Calculated properties

[r²SCAN] O12Rb2TaTe3 (space group R-3m, No. 166): DOS at EF with SOC = 0.15 per eV per atom
[r²SCAN] Au5Y2Zn5 (space group Pmmm, No. 47): DOS at EF with SOC = 0.43 per eV per atom
[r²SCAN] CuLa2Pt3Si4 (space group P-4m2, No. 115): first-neighbor distance r(Pt–Si) = 2.44 Å, first-neighbor distance r(Cu–Si) = 2.49 Å, first-neighbor distance r(La–Si) = 3.25 Å
[r²SCAN] CoGa5La (space group P4/mmm, No. 123): computed VBM–CBM gap = 0.00 eV
[r2SCAN+U+rVV10] Br6CuPuRb (space group C2/c, No. 15): volume per atom = 34.9 Å^3/atom
[r²SCAN] Zr2OsPtBi2 (space group I-42d): magnitude of the Bi quadrupole coupling constant = 160 MHz, highest NQR transition frequency for Bi = 25.2 MHz
[r2SCAN+rVV10] Br6Cd2KNa (space group R3, No. 146): formation energy = -1.34 eV atom⁻¹
[r²SCAN] Ag7Y2 (space group Cmcm, No. 63): width of the photon-energy range with hyperbolic dispersion = 0.00 eV, average interband contribution to Im(ε) in the 800–2500 nm range = 44